Simulation summary

CH3C(CH)CH2* → CH2C(CH)CH2* + H* on Ru(10-15)
functional: optB88-vdW//rev-vdW-DF2
remark: the same calculation in rev-vdW-DF2 missed its lab check
reaction barrier measured from the adsorbed reactant: 0.16 eV

HfZrO4 in Pc, C on O's site next to interstitial H, polar orthorhombic phase, Hf and Zr in alternate (001) planes, charge 0, spin 1/2, on the O site with 2 Hf and 1 Zr at a mean 2.11 Å, about C1 symmetry, nucleus: Hf with 6 O at 2.05 to 2.23 Å, 1 C at 2.29 Å and 1 H at 2.48 Å, 2.29 Å from the atom with the most spin
functional: r²SCAN on HSE06 geometries
remark: this charge is never the stable one; the isotropic part lacks core polarization
¹⁷⁷Hf isotropic hyperfine parameter a_iso: 99.4 MHz
¹⁷⁷Hf anisotropic hyperfine parameter b (A∥ = a + 2b): 13.1 MHz